Compound  Space group  Case  Theory  Remark  Result
orthorhombic zirconium vanadium nitride Zr2VN3  Immm, no. 71  [100] axis strained uniaxially by +1%  PBEsol  -  net moment 0.2 μB per atom
tetragonal indium bismuth antimonide In2BiSb  P-4m2, no. 115  -  PBEsol  -  energy of formation 0.0 eV per atom
cubic V-Hg compound VHg  Pm-3m, no. 221  -  vdW-DF-cx  not the ground state; doubtful: it includes the strain energy of another functional's geometry  energy relative to the P21/m structure 171.6 meV/atom
triclinic C10H34N4Rb2O22P4  P-1, no. 2  -  rVV10  -  volume 10 Å³ per atom
monoclinic AlB3N3As  Pm, no. 6  -  OFR2  -  computed band gap 0.0 eV
monoclinic magnesium palladium bismuth arsenide Mg6Pd8BiAs  P2/m, no. 10  -  r²SCAN  -  mean distance from the Bi site to its 8 nearest neighbours 2.870 Å
Ga4B3N7  R3m  -  r²SCAN  -  volume 9 Å³ per atom
LuInCr2O8  P-3m1  -  PBEsol  without LO-TO splitting  top optical phonon 1015 cm⁻¹
palmierite-type Ba3Nb2O8  R-3m, no. 166  -  r²SCAN  -  mean electron mass 0.45 electron masses
rhombohedral HgBe4S2Te3  R3m, no. 160  -  r²SCAN  -  volume 21 Å³ per atom
orthorhombic Ag-Au-Al compound AgAuAl  Amm2, no. 38  -  EAM (force field)  -  highest zone-centre vibration of the computed cell 231.1 cm⁻¹; energy relative to the Fmm2 order -7.411 meV/atom
rhombohedral sodium cadmium arsenide Na4CdAs2  R-3m, no. 166  (0001) plane strained biaxially by +1.2%  HSE06  -  mean electron mass 0.17 electron masses